HSE06-D3(BJ)//r2SCAN+rVV10 with a CCSD(T) cluster correction predicts that the reaction GeH3(g) + H* → GeH4(g) (abstraction by a radical) at a surface Sn atom next to Ge on H-covered Ge(001)-2×1 (2.56 nm² cell) (remark: r2SCAN+rVV10 missed its lab check on barriers; no saddle was found) has an energetic span δE, max(E_j − E_i) with state j after state i, desorption included of 0.20 eV. PBEsol on HSE06 geometries gives a cobalt interstitial neighboring substitutional zinc (Co(i)–Zn(Si)) in diamond cubic Si (charge 0, spin 1/2, about Cs symmetry, nucleus: Zn with 4 Si at 2.29 to 2.60 Å and 1 Co at 2.40 Å, part of the defect, 2.4 Å from the atom with the most spin) (remark: the ground state is unsure; may be spin-contaminated; the sign means little, as η is near 1) a ⁶⁷Zn electric quadrupole coupling e²qQ/h of 36.5 MHz. harmonic transition-state theory on optB88-vdW//rev-vdW-DF2 predicts that the reaction SiH3N(CH3)2* → N(CH3)2* + SiH3* on Si-terminated IrSi(011) (axes b < a < c) precovered with 5.1 F per nm² (1.57 nm² cell) (remark: the same calculation in rev-vdW-DF2 missed its lab check on clean surfaces' barriers; it may split as it lands; the surface itself rearranges; only an estimate, as no saddle converged; may be too fast, as any rise to the separated fragments isn't counted) has a log10 of the forward rate coefficient in s⁻¹ at 200 °C of 1.9, a log10 of the forward rate coefficient in s⁻¹ at 300 °C of 3.6 and a log10 of the forward rate coefficient in s⁻¹ at 400 °C of 4.9. r2SCAN meta-GGA predicts that Al on Ti's site in TiSi (Pnma) (remark: not checked against measurements) has a solution energy of Al relative to bulk Al and bulk Ti of 2.91 eV. r2SCAN+rVV10 predicts that a C atom (bonded to 2 H, C and S) of intact adsorbed EtSH on pristine β-Si3N4(10-10) (coverage 0.76 per nm²) has a d(C–H) of 1.09 Å, a C–C bond length of 1.51 Å, a d(C–S) of 1.86 Å and a height h above the top non-H atom of the adsorbate-free slab of 2.8 Å. r2SCAN+rVV10 gives a 5-atom Ru cluster on the hydroxylated m-HfO2 (-111) surface, with terminal and bridging OH coverages of 2.3 and 2.3 nm⁻² (lowest flat-lying form) (remark: the flat form isn't level) a shortest Ru-Ru distance in the cluster of 2.27 Å, a d_min(O_surf) of 2.06 Å, an overall charge state of the cluster from Bader charge analysis of 0.28 e, a Hirshfeld-partitioned net spin moment on the supported cluster of 1.9 μ_B and an E_adh (vs. isolated cluster at its as-adsorbed geometry, positive if bound) of 5.74 eV. GGA-PBEsol gives Cl substituting for Co at the Σ9 (221)[1-10] symmetric tilt grain boundary in fluorite CoSi2 (one solute atom per 1.27 nm²) (remark: not checked against measurements) a segregation energy at the most stable site, relative to a substitutional site in bulk CoSi2 (negative = favorable segregation) of -0.07 eV. PBEsol on r2SCAN geometries predicts that bismuth in place of an hafnium atom in amorphous Hf41Si11N48 (mean over sites) (remark: not checked against measurements; a learned potential made the glass; only 2 sites gave a value; sites were chosen for an easy hop of the host's atom) has a binding energy to a neighboring Hf vacancy (positive = attractive) of -0.16 eV and a vacancy-hop activation energy relative to Hf self-diffusion (migration barrier difference minus binding energy) of -0.72 eV.